Task: estimate the HSEsol result for a (11-20)-oriented film of Ca2SF2 (about 10 Å thick (on the ordered crystal's own axes)).
Answer: computed lowest direct band-gap energy E_dir 4.010 eV

Q: What does DFT (r2SCAN) give for the (100) surface of InGaS2 in C2/c (11.7 Å film) (remark: doubtful: the gap is so narrow that the bands may be crossed or inverted)?
A: The computed lowest direct band-gap energy E_dir is 0.223 eV.

Task: estimate the GW (G₀W₀@r²SCAN) result for orthorhombic lead(IV) sulfide (PbS2) in Pnnm.
Answer: computed lowest direct band-gap energy E_dir 1.616 eV

Task: estimate the hybrid DFT (HSE06) result for the (010) monoclinic ordered InAs0.4Sb0.6 surface in Cm (6.7 Å film).
Answer: computed lowest direct band-gap energy E_dir 1.159 eV
Experimentally, bulk InAs0.4Sb0.6 (alloy, F-43m) has an optical gap of 0.1 eV (298 K, approximate composition of gap minimum; may be raised by Moss-Burstein shift, optical absorption).

Q: What does hybrid DFT (HSE06) give for the (010) monoclinic Al3In2P4Sb surface in Cm (6.1 Å film)?
A: The computed lowest direct band-gap energy E_dir is 1.226 eV.

Q: What does DFT (r2SCAN) give for the (001) orthorhombic LaO3 surface in Cmcm (8.3 Å film)?
A: The computed lowest direct band-gap energy E_dir is 1.067 eV.

Task: estimate the DFT (LDA) result for the (100) surface of Ag2Se in Pnma (10.5 Å film) (remark: doubtful: the cells may differ in a second way, such as a distortion that only some of them made, so their differences needn't come from the stated change).
Answer: computed lowest direct band-gap energy E_dir 0.417 eV
In experiments on bulk Ag2Se (P212121), the band gap is 0.07 eV (approximate).

Task: estimate the HISS result for the (010) monoclinic BiAgBaSe3 surface in P21/m (6.4 Å film).
Answer: computed lowest direct band-gap energy E_dir 1.880 eV

Q: What does HSE12+SOC give for the (010) orthorhombic ZnCd2S2Te surface in Imm2 (6.3 Å film)?
A: The computed lowest direct band-gap energy E_dir is 2.076 eV.

Task: estimate the HSEsol+SOC result for the (010) wurtzite-derived cadmium germanium nitride surface (13.7 Å film).
Answer: computed lowest direct band-gap energy E_dir 2.208 eV

Q: What does hybrid DFT (HSE06) give for the (100) surface of Sr2ScO3F in P4/nmm (4.0 Å film)?
A: The computed lowest direct band-gap energy E_dir is 4.494 eV.

Q: What does DFT (r2SCAN) give for the (100) orthorhombic HgCs2ClBr3 surface in Immm (8.2 Å film)?
A: The computed lowest direct band-gap energy E_dir is 2.325 eV.